Calculated properties

Task: estimate the binary-encounter-Bethe (BEB) theory on Hartree-Fock orbitals with an ωB97M-V threshold result for gaseous CF2ClCF2Cl (name: 1,2-dichlorotetrafluoroethane) (remark: not checked against measurements).
Answer: electron energy at the peak of the ionization cross section 100 eV

Q: What does binary-encounter-Bethe (BEB) theory on Hartree-Fock orbitals with an ωB97M-V threshold give for gaseous 2-C4F6 (name: hexafluoro-2-butyne) (remark: not checked against measurements)?
A: The electron energy at the peak of the ionization cross section is 116 eV.

Q: What does binary-encounter-Bethe (BEB) theory on Hartree-Fock orbitals with an ωB97M-V threshold give for gaseous GeH2 (name: germylene) (remark: not checked against measurements)?
A: The electron energy at the peak of the ionization cross section is 51 eV.

Q: What does binary-encounter-Bethe (BEB) theory on Hartree-Fock orbitals with an ωB97M-V threshold give for gaseous CH2=NH (name: methanimine) (remark: not checked against measurements)?
A: The electron energy at the peak of the ionization cross section is 79 eV.